First-principles data

dissociation of adsorbed (CH3)3CNH2 into adsorbed CH3C(CH2)(CH3)NH2 and H on I-precovered Mo(110) (5.3 I atoms per nm²), in-plane cell area 1.12 nm² | rev-vdW-DF2 (remark: this method missed its lab check on clean surfaces' barriers; any barrier to entering the layer is left out) | saddle-point energy with respect to the gaseous reactant 0.21 eV